Calculated properties

Ti2Ni2InSb (space group #122) was studied in DFT (PBEsol) (remark: doubtful), where its directionally averaged hole effective mass (harmonic mean) equals 0.949 m₀. Ga3Al2As4Sb (space group #8) was studied in r2SCAN meta-GGA, where its unit-cell parameter a equals 13.52 Å, its lattice parameter b equals 4.081 Å and its unit cell dimension c equals 9.993 Å. Within M06-SX, Ga4Al4TeSe3S4 (space group #156) is found to have a computed electronic band gap of 2.29 eV. Within DFT (PBEsol), the UPTe (100) surface (space group #139) (film thickness 6.0 Å) is found to have an E_vac − E_F of 4.30 eV. Within SevenNet-l3i5 (machine-learned potential), a neutral In monovacancy (next to 3 P and 1 Sb) in In3Al3P4Sb2 (space group #1) (supercell size: 48 atoms, reference: pure elements) is found to have an energy of formation of 1.49 eV. Au4GeBi2 (space group #11) was studied in WC, where its DOS within ~0.4 eV of E_F equals 0.390 states/eV per atom. Sc3SeTeS (space group C2/c) was studied in PET-OMAD-S (machine-learned potential), where its Voigt–Reuss–Hill shear modulus equals 44.67 GPa, its Hill-averaged Young's modulus equals 114.0 GPa, its highest phonon frequency at q = 0 for the cell used in the calculation equals 361.4 1/cm, its ΔE_mix vs. Immm Sc3SeS2 and Immm Sc3SeTe2 equals 23.90 meV per atom, its Poisson's ratio (Hill) equals 0.276 and its polycrystalline longitudinal sound velocity equals 5.319 km s⁻¹. the Ti5TaN6 (010) surface (space group #12) (film thickness 4.5 Å) was studied in DFT (PBEsol), where its E_surf equals 2.93 J/m2. Sc3Zr3MnBiSb (space group #174) was studied in DFT (PBEsol) (remark: doubtful: it relaxed to a cell whose proportions differ from the given one's by over 8%), where its magnetic moment per atom equals 0.11 μB per atom. A neutral O monovacancy in SrPt2O6 (space group #162) (27 atoms per supercell) was studied in SG4, where its DOS within ~0.4 eV of E_F equals 0.738 states/eV per atom. Within r2SCAN meta-GGA, the ruthenium monoboride (100) surface (space group #71) (film thickness 8.7 Å) is found to have an E_vac − E_F of 4.78 eV. Within SCAN, AlB2-type NbB2 (space group P6/mmm) is found to have a DOS within ~0.4 eV of E_F of 0.328 states/eV per atom. Within r2SCAN meta-GGA, the Y2FeC2 (001) surface (space group #12) (film thickness 22.5 Å) (remark: doubtful) is found to have an E_surf of 1.95 J/m2. NiBi2 (space group #205) was studied in DFT-LDA, where its DOS within ~0.4 eV of E_F equals 0.577 states/eV per atom. Within PET-OMAD-S (machine-learned potential), HfZrTi2As2 (space group #107) is found to have an incompressibility of 130 GPa. Within r2SCAN meta-GGA, the (10-11) surface of Nb7Rh6 (space group R-3m) (4.4 Å film) is found to have a DOS within ~0.2 eV of E_F of 1.325 states/eV per atom. A neutral Ti monovacancy (next to 6 Al, 2 Cu and 4 Ti) in Ti6CuAl5 (space group #65) (supercell size: 36 atoms, reference: pure elements) was studied in LAK (remark: doubtful: it includes the strain energy of another functional's geometry), where its energy of formation equals 1.99 eV. Within r2SCAN meta-GGA, neutral Ru on the Ti site in TiRuIrSn (space group #119) (32 atoms per supercell) is found to have a DOS within ~0.4 eV of E_F of 0.357 states/eV per atom. Within r2SCAN meta-GGA, the Hf3Si2 (101) surface (space group #127) (film thickness 8.0 Å) is found to have an E_vac − E_F of 3.76 eV. Hf3Ta3W2C8 (space group #10) was studied in HISS+SOC (remark: doubtful: it includes the strain energy of another functional's geometry), where its ΔE_mix vs. R-3m Ta3WC4 and R-3m Hf3WC4 equals -9.291 meV per atom. A free-standing 2D crystal of WSeTe (space group #59) (2L) was studied in rVV10, where its cleavage energy equals 0.47 J/m2. A sheet of Zr2Sn3Se10 (space group C2/m) (1 layer) was studied in HSE06+D3, where its cleavage energy equals 0.22 J/m2. Measurements on AlOCl (orthorhombic) find a formation enthalpy of -793.3 kJ/mol (298 K). aluminium oxychloride (space group #29) was studied in DFT-LDA (remark: doubtful: it includes the strain energy of another functional's geometry), where its ΔH_f equals -2.59 eV per atom. Within LDA+U, the TmCo2Ge2 (100) surface (space group #139) (film thickness 3.9 Å) is found to have a magnetic moment per atom of 0.11 μB per atom.